Computed values

triclinic bismuth zinc titanium oxide Bi₂ZnTiO₆ in P1, element: O / r2SCAN, with a core hole / mean O 1s binding energy with a core hole: 527.96 eV / range of the O 1s binding energies over the sites: 0.54 eV